Crystal  Case  Theory  Remark  Reaction energy (each species adsorbed separately) [eV]
(C2H5)C5H5(a) → (C2H5)C5H4(a) + H(a) on rhodium (100)  EtCpH: 1-ethylcyclopentadiene  RPBE//rev-vdW-DF2  not checked against measurements  -0.82